When tetragonal LaCo2GeSi [I4mm, tetragonal] is calculated with PET-OMat-S (machine-learned potential), the second-order elastic constant C44 is 86.17 GPa, the Voigt-Reuss-Hill Poisson ratio ν_VRH is 0.258, the speed of sound (longitudinal, polycrystalline) is 5.169 km s⁻¹, the shear sound speed (polycrystalline) is 2.953 km s⁻¹ and the θD from the mean sound velocity is 382.3 K.
We ran vdW-DF2 on trigonal In2GaTe3 [P-3m1, trigonal] (-2% biaxial strain in the (0001) plane) and found that its mean atomic volume is 33.5 Å3/atom.
When hexagonal NaZnAs [P63mc, hexagonal] is calculated with PET-OMat-S (machine-learned potential), the formation energy is -0.37 eV per atom.
We ran DFT-r2SCAN on In2Al3PAs4 [I-4m2] and found that its lowest optical phonon frequency at Γ (imaginary shown as negative) is 50.75 cm-1, its one-third of the trace of the high-frequency dielectric tensor is 9.259 and its orientationally averaged refractive index in the long-wavelength limit is 3.043.
When ZnCu2SiS4 [Pmn21] is calculated with r²SCAN+D3(BJ), the formation energy is -0.73 eV per atom.
We ran DFT-PBEsol on orthorhombic tantalum monoboride (TaB) [Cmcm, orthorhombic] and found that its intrinsic resistivity at 300 K is 8.5 micro-ohm cm. When it is measured, the resistivity is 100 μΩ cm (orthorhombic, 298 K).
We ran r²SCAN+rVV10 on tetragonal NiPtAl2 [P4/mmm, tetragonal] (-0.8% uniaxial strain along [001]) and found that its mean atomic volume is 13.1 Å3/atom.
When MgTi2O4 spinel [Fd-3m, cubic] (+3% biaxial strain in the (110) plane) is calculated with PET-OMat-S (machine-learned potential), the lowest optical phonon frequency at Γ (imaginary shown as negative) is 137.2 cm-1.